DFT results

* delafossite CuAlO2 in R-3m, (11-20) surface, 8.5 Å film: DFT-HSE06 electron affinity 2.33 eV
* Pb3CdSeTe3 in Cm, (010) surface, 6.6 Å film: HISS electron affinity 4.09 eV
* Pb5STe4(010) in C2/m, no. 12, film thickness 9.0 Å: BEEF-vdW electron affinity 3.94 eV
* CdSn4Te5 in I4, (100) surface, 9.8 Å film: mTASK electron affinity 3.43 eV
* Cs2In2As2O in C2/m, (010) surface, 8.7 Å film: HSEsol electron affinity 2.69 eV
* indium niobate(001) in P2/c, no. 13, film thickness 5.1 Å: DFT-PBEsol electron affinity 4.29 eV
* TlLiSe2(110) in I-42d, no. 122, film thickness 8.4 Å: DFT-PBEsol electron affinity 4.68 eV
* Bi2O2ClBr in P4mm, no. 99, sheet, 1 layer thick: HSE06@PBE (remark: doubtful) electron affinity 4.47 eV